Simulation summary

Ca1 Ga1 Ge1 Pt2 (I4mm, tetragonal)
functional: SG4
heat of formation: -0.8 eV/atom

TiNbWAl (P4mm)
functional: DFT-HSE06
remark: doubtful: it includes the strain energy of another functional's geometry
heat of formation: -0.3 eV/atom

P1 Sr2 (Pnnm, orthorhombic)
functional: DFT-r2SCAN
heat of formation: -1.0 eV/atom

Ba1 Cd4 La1 (F4̄3m, cubic)
functional: DFT-r2SCAN
heat of formation: -0.3 eV/atom

C1 N2 Ta2 Ti1 (P3̄m1, trigonal)
functional: DFT-HSE06
heat of formation: -1.2 eV/atom

Sc5RuAl4 (P4/mmm)
functional: MS-PBEl
remark: doubtful: it includes the strain energy of another functional's geometry
heat of formation: -0.5 eV/atom

As1 B1 Ga2 In1 P3 (Cm, monoclinic)
functional: DFT-PBEsol
heat of formation: -0.1 eV/atom

BaSr2CaSe2S2 (P2/m)
functional: DFT-r2SCAN
heat of formation: -2.4 eV/atom

In2 La2 N7 Sc3 (R3m, rhombohedral)
functional: MACE-MPA-0 (machine-learned potential)
heat of formation: -1.1 eV/atom

In1 Sb1 Se1 Te2 (C2/m, monoclinic)
functional: HSE06+D3(BJ)
heat of formation: -0.3 eV/atom

Bi2 Se3 (P2₁/m, monoclinic)
functional: DFT (LDA)
heat of formation: -0.3 eV/atom
observed: Bi2 Se3 (R-3m): formation enthalpy -33.5 kcal/mol (298 K, high-temperature calorimetry)

Cu1 Ga1 Mg2 Se4 (I4̄2m, tetragonal)
functional: DFT (LDA)
heat of formation: -0.8 eV/atom

Cd2 Cl6 Mn1 (P3̄1m, trigonal)
functional: optPBE-vdW
heat of formation: -1.3 eV/atom

Al1 Mo1 Ni1 Ti1 (F4̄3m, cubic)
functional: optB88-vdW
heat of formation: -0.2 eV/atom

Ta2CoRu5 (I4/mmm)
functional: DFT-PBEsol
heat of formation: -0.2 eV/atom

Au1 Ru1 Sc1 Zr1 (P4mm, tetragonal)
functional: DFT-HSE06
remark: doubtful: it includes the strain energy of another functional's geometry
heat of formation: -0.8 eV/atom

Ge1 O4 Pt1 (Cmmm, orthorhombic)
functional: WC
remark: doubtful: it includes the strain energy of another functional's geometry
heat of formation: -1.1 eV/atom

Lu1 Zr4 (I4/m, tetragonal)
functional: DFT-PBEsol
heat of formation: 0.1 eV/atom

Hf2 Rh1 Ru1 (Fm3̄m, cubic)
functional: MS-PBEl
heat of formation: -0.8 eV/atom

As1 Ba1 Ca1 Li2 Sb1 (C2/m, monoclinic)
functional: DFT-r2SCAN
heat of formation: -1.2 eV/atom

Hf2TiSnS4Se4 (C2/m)
functional: SG4
remark: doubtful: it includes the strain energy of another functional's geometry
heat of formation: -1.0 eV/atom

Au1 Ti1 Zr1 (I4mm, tetragonal)
functional: DFT-HSE06
heat of formation: -0.4 eV/atom

Ag2 Be1 Br3 I1 (Cm, monoclinic)
functional: DFT-PBEsol
heat of formation: -0.7 eV/atom

Lu4 Nb1 Si4 V3 (I4̄2m, tetragonal)
functional: DFT-PBEsol
heat of formation: -0.6 eV/atom

Nb2 Ni1 Pt1 (P4/mmm, tetragonal)
functional: DFT (LDA)
heat of formation: -0.4 eV/atom

Ba1 O8 Sr1 Te2 (R3̄, rhombohedral)
functional: DFT-r2SCAN
heat of formation: -1.8 eV/atom

As1 Sc2 Se1 (Pmmn, orthorhombic)
functional: DFT-r2SCAN
heat of formation: -1.8 eV/atom

Al2 S3 Se1 Sn2 (Fmm2, orthorhombic)
functional: DFT-PBEsol
heat of formation: -0.7 eV/atom

Hf2 N6 Ti1 Zr3 (P6̄2m, hexagonal)
functional: DFT-PBEsol
heat of formation: -1.8 eV/atom

ordered InP₀.₅Sb₀.₅ (P3m1, trigonal)
functional: DFT-PBEsol
heat of formation: -0.1 eV/atom

AlGa4N3O3 (Pmm2)
functional: DFT-PBEsol
heat of formation: -1.3 eV/atom

ordered MoGe₀.₄Si₀.₆ (P4/mmm, tetragonal)
functional: DFT-r2SCAN
heat of formation: 0.1 eV/atom